At the mBJ level, In_Pb in orthorhombic lead dichloride (1 in 8) shows a net spin moment of the cell of 1 μB and a largest spin moment on one atom of 0.545 μB.
At the PET-MAD-S 1.6 (machine-learned potential) level, V_C⁰ (next to 1 Hf and 5 Ti) in Hf2Ti4C3N3 (Cm) (36-atom cell, from the pure elements) shows a formation energy of 1.46 eV.
At the r2SCAN+rVV10 level, V_S⁰ in HfTiSSe3 (P3m1) (24-atom cell) shows a density of states within about 0.4 eV of the Fermi level of 0.324 states/eV per atom.
According to WC, the (1 1 0) surface plane of ScTaGe4 (F222) (6.6 Å film) has a density of states within about 0.2 eV of the Fermi level of 0.440 states/eV per atom.
According to DFT-PBE, the (10-10) surface plane of 4H-copper (4.5 Å film) (remark: doubtful: the k-mesh, or the interpolation on it, may be too coarse) has a density of states within about 0.2 eV of the Fermi level of 0.350 states/eV per atom.
At the rSCAN level, the (1 1 0) surface plane of TaAs2 (tantalum diarsenide) (C2/m) (9.5 Å film) shows a work function of 5.25 eV.
At the DFT-PBEsol level, the (1 1 0) surface plane of Cd2SSe (P4/mmm) (5.5 Å film) shows a surface energy of 0.27 J/m².
According to vdW-DF-cx, V_O⁰ (next to 3 Al and 1 Cu) in CuGaAl4O8 (F-43m) (28-atom cell, from the pure elements) (remark: doubtful: it includes the strain energy of another functional's geometry) has a formation energy of 4.64 eV.
According to DFT-PBE, Sr2TiNbO6 (I4/m) has a lattice constant a of 5.646 Å and a lattice constant c of 8.026 Å.
According to DFT-PBEsol, a 2D form of Bi4Sb2Te2S7 has an electron affinity of 5.06 eV.
At the r2SCAN+SOC level, a vanadium-for-W substitution in W2B (ditungsten boride) (I4/mcm) (1 in 16) (remark: doubtful: it includes the strain energy of another functional's geometry) shows a substitution energy of -0.81 eV.
According to DFT-r2SCAN, V_Sb⁰ in Y4Bi3Sb (Pm-3m) (32-atom cell) has a mean outward shift of the defect site's first shell of neighbours of 0.068 Å and a largest shift of a host atom of 0.068 Å.